Computed values

Eu$_{3}$FeO$_{6}$ [Cmc2$_{1}$] by r²SCAN+U => mean Bader charge (Eu) 2.07 e, mean Bader charge (Fe) 1.72 e, mean Bader charge (O) -1.32 e
ScZr3Rh12 [P4/mmm] by r²SCAN => mean Bader charge (Sc) 1.61 e, mean Bader charge (Zr) 1.76 e, mean Bader charge (Rh) -0.57 e
YScTeO$_{6}$ [P$\bar{3}$1c] by r²SCAN => mean Bader charge (Y) 2.36 e, mean Bader charge (Sc) 2.12 e, mean Bader charge (Te) 3.46 e, mean Bader charge (O) -1.32 e
CaRh$_{3}$Ge$_{2}$ [P6/mmm] by r²SCAN => mean Bader charge (Ca) 1.46 e, mean Bader charge (Rh) -0.62 e, mean Bader charge (Ge) 0.20 e
strontium aluminate [Ama2] by r²SCAN => mean Bader charge (Sr) 1.67 e, mean Bader charge (Al) 2.56 e, mean Bader charge (O) -1.70 e
HoCu2In [Fm-3m] by r²SCAN => mean Bader charge (Ho) 1.46 e, mean Bader charge (Cu) -0.63 e, mean Bader charge (In) -0.21 e
Sb2OSe2 [C2/m] by r²SCAN+rVV10 => mean Bader charge (Sb) 1.35 e, mean Bader charge (O) -1.28 e, mean Bader charge (Se) -0.71 e
SrCa$_{2}$Pd [Cmcm] by r²SCAN => mean Bader charge (Sr) 1.05 e, mean Bader charge (Ca) 0.82 e, mean Bader charge (Pd) -2.69 e
Tb$_{2}$RuGe$_{2}$ [C2/m] by r²SCAN => mean Bader charge (Tb) 1.48 e, mean Bader charge (Ru) -0.99 e, mean Bader charge (Ge) -0.98 e
CsTlZnF$_{6}$ [Imma] by r²SCAN => mean Bader charge (Cs) 0.95 e, mean Bader charge (Tl) 1.93 e, mean Bader charge (Zn) 1.54 e, mean Bader charge (F) -0.74 e
ZrNbAl$_{4}$ [F$\bar{4}$3m] by r²SCAN => mean Bader charge (Zr) 1.11 e, mean Bader charge (Nb) 0.17 e, mean Bader charge (Al) -0.32 e
Ca$_{3}$La$_{3}$Ge$_{4}$ [Amm2] by r²SCAN => mean Bader charge (Ca) 1.26 e, mean Bader charge (La) 0.98 e, mean Bader charge (Ge) -1.68 e
Na$_{2}$CdTiF$_{8}$ [Cmmm] by r²SCAN => mean Bader charge (Na) 0.91 e, mean Bader charge (Cd) 1.50 e, mean Bader charge (Ti) 2.55 e, mean Bader charge (F) -0.73 e
tetragonal spinel lithium zinc niobate by r²SCAN => mean Bader charge (Li) 0.90 e, mean Bader charge (Zn) 1.37 e, mean Bader charge (Nb) 2.84 e, mean Bader charge (O) -1.28 e
potassium lead chloride [P2$_{1}$/c] by r²SCAN+rVV10 => mean Bader charge (K) 0.87 e, mean Bader charge (Pb) 1.35 e, mean Bader charge (Cl) -0.71 e
PmZn3P3 [P63/mmc] by r²SCAN => mean Bader charge (Pm) 1.72 e, mean Bader charge (Zn) 0.66 e, mean Bader charge (P) -1.24 e
InNb$_{6}$S$_{8}$ [P$\bar{3}$] by r²SCAN => mean Bader charge (In) 0.63 e, mean Bader charge (Nb) 1.38 e, mean Bader charge (S) -1.11 e
La$_{3}$RuCu [P$\bar{1}$] by r²SCAN => mean Bader charge (La) 0.92 e, mean Bader charge (Ru) -1.60 e, mean Bader charge (Cu) -1.17 e
La$_{2}$IrPd$_{3}$Sb$_{4}$ [P$\bar{4}$m2] by r²SCAN => mean Bader charge (La) 1.62 e, mean Bader charge (Ir) -1.12 e, mean Bader charge (Pd) -0.72 e, mean Bader charge (Sb) 0.01 e
Zr$_{2}$CrPd [P4/mmm] by r²SCAN => mean Bader charge (Zr) 1.14 e, mean Bader charge (Cr) -0.87 e, mean Bader charge (Pd) -1.42 e
BaRuO$_{5}$ [R$\bar{3}$c] by r²SCAN => mean Bader charge (Ba) 1.71 e, mean Bader charge (Ru) 2.47 e, mean Bader charge (O) -0.84 e
Y$_{5}$Sn$_{3}$C [P6$_{3}$/mcm] by r²SCAN => mean Bader charge (Y) 1.61 e, mean Bader charge (Sn) -1.95 e, mean Bader charge (C) -2.20 e
RbKHfS$_{3}$ [C2/c] by r²SCAN+rVV10 => mean Bader charge (Rb) 0.84 e, mean Bader charge (K) 0.81 e, mean Bader charge (Hf) 2.18 e, mean Bader charge (S) -1.28 e
C10H12CuN4O4 [P21/c] by r²SCAN+rVV10 => mean Bader charge (Cu) 1.16 e, mean Bader charge (C) 0.51 e, mean Bader charge (O) -1.25 e, mean Bader charge (N) -0.83 e, mean Bader charge (H) 0.17 e
EuLuSi$_{4}$N$_{7}$ [P6$_{3}$mc] by r²SCAN => mean Bader charge (Eu) 1.53 e, mean Bader charge (Lu) 2.13 e, mean Bader charge (Si) 3.15 e, mean Bader charge (N) -2.32 e
La$_{3}$ZnAlSe$_{7}$ [P6$_{3}$] by r²SCAN+rVV10 => mean Bader charge (La) 1.88 e, mean Bader charge (Zn) 0.64 e, mean Bader charge (Al) 2.24 e, mean Bader charge (Se) -1.22 e
BaPd$_{3}$In$_{5}$ [Cmcm] by r²SCAN => mean Bader charge (Ba) 1.36 e, mean Bader charge (Pd) -0.91 e, mean Bader charge (In) 0.27 e
YFe$_{6}$Ge$_{6}$ [Cmcm] by r²SCAN => mean Bader charge (Y) 1.60 e, mean Bader charge (Fe) 0.14 e, mean Bader charge (Ge) -0.41 e
half-Heusler TiCoAs [F-43m] by r²SCAN => mean Bader charge (Ti) 1.42 e, mean Bader charge (Co) -0.63 e, mean Bader charge (As) -0.79 e
ZrFe$_{4}$B$_{4}$ [P4$_{2}$/nmc] by r²SCAN => mean Bader charge (Zr) 1.86 e, mean Bader charge (Fe) 0.10 e, mean Bader charge (B) -0.56 e
Mg2MnNbN4 [P2/m] by r²SCAN => mean Bader charge (Mg) 1.72 e, mean Bader charge (Mn) 1.56 e, mean Bader charge (Nb) 2.38 e, mean Bader charge (N) -1.85 e
Li2RuO4 [P4122] by r²SCAN => mean Bader charge (Li) 0.90 e, mean Bader charge (Ru) 2.23 e, mean Bader charge (O) -1.01 e